CrSb (P6$_3$/mmc), initial structure: wurtzite by DFT-r2SCAN -> density of states within about 0.4 eV of the Fermi level 0.436 states/eV per atom, spin polarisation near the Fermi level 60.25 %, largest spin moment on one atom 3.460 μB [experiment: CrSb (B8_1 (NiAs type), P63/mmc): ordered moment = 2.7 μB (for Cr, given as 2S, below Neel point, neutron diffraction)]
ReMoO6 (P4/nmm) by DFT-PBE (remark: doubtful) -> density of states within about 0.4 eV of the Fermi level 0.154 states/eV per atom
Nb4CN3 (Fmm2) by DFT-PBE -> density of states within about 0.4 eV of the Fermi level 0.348 states/eV per atom
HfZrNb$_2$O$_8$ (C222) by DFT-PBE (remark: doubtful) -> density of states within about 0.4 eV of the Fermi level 0.509 states/eV per atom